Simulation summary

crystal; system; theory; remark; smallest-magnitude principal value of the ¹⁹⁵Pt hyperfine tensor [MHz]; principal component of A(¹⁹⁵Pt) with the middle absolute value [MHz]; principal component of A(¹⁹⁵Pt) with the largest absolute value [MHz]; core-polarization contribution to the isotropic ¹⁹⁵Pt hyperfine coupling [MHz]
diamond cubic elemental silicon; Na–Pt complex (Na_i–Pt_Si), charge 0, spin 1/2, about C1 symmetry, nucleus: Pt with 4 Si at 2.32 to 2.38 Å and 1 Na at 2.67 Å, part of the defect and with the most spin; HSE; "transition-metal guests' couplings missed their lab check; the ground state is unsure; much of the isotropic part may be the PAW potential's error; the orbital term is left out, and may be large"; 206; -501; -552; -91.3